Computed values

At the HSE level, a lead-on-molybdenum substitution (PbMo) (next to 8 Mo and 4 Ru) in Mo5Ru8Co (Cm) (1/15 substitution) shows an electronic DOS in a window of about ±0.4 eV centered on the Fermi energy of 0.708 states/eV per atom. According to MACE-MPA-0 (machine-learned potential), P substituting for C in UB2C (R-3m) (1 in 6) has an energy of substitution of 1.52 eV. According to GGA-PBEsol, a nickel-on-platinum substitution (NiPt) (site 5 of 6) in Pt6Pd4Si5 (C2) (1/12 substitution) has an electronic DOS in a window of about ±0.4 eV centered on the Fermi energy of 0.357 states/eV per atom. At the PET-OMat-S (machine-learned potential) level, CaSc4Zn5(1 0 1) surface (P4/mmm) (d_slab = 13.2 Å) shows a surface formation energy of 1.17 J m-2. At the SevenNet-0 (machine-learned potential) level, Pd2NiAu(11-20) surface (R-3m) (d_slab = 8.3 Å) shows a surface formation energy of 1.32 J m-2. At the GGA-PBEsol level, ZnAl (P4/mmm) shows an electronic DOS in a window of about ±0.2 eV centered on the Fermi energy of 0.313 states/eV per atom and an average v_F of 15.56 10⁵ m/s. At the r²SCAN level, K2LaO6At (Fm-3m) shows a ΔE_f of -1.84 eV/atom. At the r²SCAN level, La3Al3Ga (Imm2) shows an atomic volume of 27.7 Å^3/atom. At the r²SCAN level, the (10-10) surface of ZrNiGe (P63mc) (14.1 Å film) shows an electronic DOS in a window of about ±0.2 eV centered on the Fermi energy of 0.461 states/eV per atom. According to HSE, Rh2AgZn3 (Cmmm) has a theoretical E_gap of 0.00 eV. At the GGA-PBEsol level, CaRuO4 (I4_1) shows a theoretical largest spacing between adjacent energy levels near the Fermi level of 1.327 eV and a theoretical highest occupied to lowest unoccupied eigenvalue gap of 0.102 eV. At the HSE level, GaNbO4(0 1 0) surface (Pnc2) (d_slab = 7.0 Å) shows an ionization potential (IP) of 10.06 eV. At the r²SCAN level, Ni6SiS2 (I4mm) shows a lattice constant a of 3.483 Å and a c lattice constant of 17.71 Å. At the HSE level, a bismuth-on-antimony substitution (BiSb) in double perovskite Ca2ScSbO6 (1/4 substitution) (remark: doubtful: it includes the strain energy of another functional's geometry) shows an energy of substitution of 3.05 eV. According to GGA-PBEsol, a scandium-on-calcium substitution (ScCa) in CaAg2In2 (Fmmm) (1/6 substitution) has an energy of substitution of 0.73 eV. According to r²SCAN, an antimony-on-bismuth substitution (SbBi) in Zr6CuBi2 (P31m) (1/6 substitution) has an electronic DOS in a window of about ±0.4 eV centered on the Fermi energy of 0.750 states/eV per atom. According to PET-MAD-S 1.6 (machine-learned potential), Cs2AgBiI4Br2 (I4/mmm) has a ΔE_f of -1.25 eV/atom. According to r2SCAN+SOC, the (110) surface of ScPtAgIn (F-43m) (11.6 Å film) (remark: doubtful: it includes the strain energy of another functional's geometry) has a surface formation energy of 1.16 J m-2. At the GGA-PBEsol level, Nb4ZnSnC2(11-20) surface (P-6m2) (d_slab = 6.3 Å) shows a surface formation energy of 2.39 J m-2. At the GGA-PBEsol level, NaZnAsO4(1 0 0) surface (I-4) (d_slab = 10.2 Å) shows a theoretical minimum direct band gap of 2.602 eV. At the r²SCAN level, a neutral vacant iron site (VFe) (site 3 of 5) in Fe5Co3B8 (Pm) (32-atom simulation cell) shows a mean radial shift ⟨Δr⟩ of the defect's first neighbours (negative if inward) of -0.052 Å and a maximum change in position of a host atom of 0.098 Å. At the TASK level, RbAlS2 (C2/c) shows a harmonic mean of the directional hole effective masses of 1.966 m0 and a median optical transition energy of 9.403 eV. According to r²SCAN, TlSe-type KInS2 has a theoretical minimum direct band gap of 2.749 eV. According to HSE, Zr4NiGe(1 0 0) surface (I422) (d_slab = 9.7 Å) (remark: doubtful: it includes the strain energy of another functional's geometry) has a surface formation energy of 2.10 J m-2.